## O3VZn (#2)
r2SCAN+U results
stiffness matrix element C44: 22.3 GPa
stiffness matrix element C55: 28.2 GPa
stiffness matrix element C66: 26.1 GPa
stiffness matrix element C14: -8.7 GPa
stiffness matrix element C15: -19.9 GPa
stiffness matrix element C16: 20.3 GPa